DFT results

trigonal InAl2PSb2(11-20) surface (P3m1), t_film = 6.4 Å
functional: HISS
remark: doubtful: this k-mesh is coarse for a metal
IP: 5.59 eV

orthorhombic Sr2GeO4(010) surface (Fddd), t_film = 7.8 Å
functional: hybrid DFT (HSE06)
IP: 6.35 eV

orthorhombic Sn2Ge3SeTe4(100) surface (Imm2), t_film = 8.4 Å
functional: HSE12s
IP: 4.74 eV

SrPSe3 (P21/c), (100) surface, 11.5 Å film
functional: vdW-DF3-opt1
IP: 5.50 eV

tetragonal Cs2AsF5(100) surface (I4mm), t_film = 9.9 Å
functional: hybrid DFT (HSE06)
IP: 7.01 eV

hexagonal K2AgAuTe2(11-20) surface (P-6m2), t_film = 9.4 Å
functional: hybrid DFT (HSE06)
IP: 5.05 eV

MnNiS4, atomically thin sheet
functional: HISS
remark: doubtful
IP: 6.21 eV

orthorhombic BaTeI(010) surface (Immm), t_film = 13.0 Å
functional: HSE12
IP: 5.46 eV

Rb4GaI5 (I4), (100) surface, 5.6 Å film
functional: hybrid DFT (HSE06)
IP: 5.54 eV

hexagonal MoTe2 (P-6m2), atomically thin sheet, thickness of 4 layers
functional: hybrid DFT (HSE06)
IP: 5.12 eV
lab value: MoTe2 (P63/mmc): ionisation energy 4.9 eV ((0001) face, photoemission)

trigonal RhPCl2 (P3m1), atomically thin sheet, thickness of 3 layers
functional: r2SCAN+D3(BJ)
remark: doubtful
IP: 7.40 eV

BaMoF6, (11-20)-oriented film, slab thickness of about 11 Å, surface indexed in the ordered cell
functional: HISS
IP: 7.73 eV

trigonal CdCo2F6(10-10) surface (P-31m), t_film = 9.0 Å
functional: DFT-PBEsol
IP: 5.15 eV

trigonal HgZn3Se4(11-20) surface (P3m1), t_film = 10.1 Å
functional: hybrid DFT (HSE06)
IP: 6.07 eV

orthorhombic AgBiSF2(100) surface (Cmcm), t_film = 3.8 Å
functional: hybrid DFT (HSE06)
IP: 6.99 eV

monoclinic CaBiS2Br(010) surface (C2/m), t_film = 6.0 Å
functional: DFT (r2SCAN)
IP: 5.64 eV